Computed values

* O vacancy near the interface of SiO2 on the polar faces of 4H-SiC, 1.2 Å into the amorphous SiO2 from interface 2, the C face, (000-1), of 4H-SiC against SiO2, total charge 0, reaction: among the atoms of Si-Si + H2, a step that breaks H-H and forms Si-H and Si-H: hybrid DFT (HSE06) (remark: one path at one site in one model; not checked against measurements) reaction energy (final less initial state) -2.04 eV